Computed values

| formula | space group | system | functional | electron affinity [eV] |
|---|---|---|---|---|
| PdSnSe4 | - | two-dimensional crystal | HSE | 4.97 |
| tetragonal RbLi2F3 | I4/mmm | (100) facet, 3.9-Å-thick slab | r²SCAN | 0.60 |
| tetragonal ordered Ga0.2Al0.8Sb | I-4m2 | (100) facet, 6.5-Å-thick slab | HSE03 | 4.71 |
| BeZn2SSe2 | Imm2 | (100) surface, 5.7 Å film | r²SCAN | 3.69 |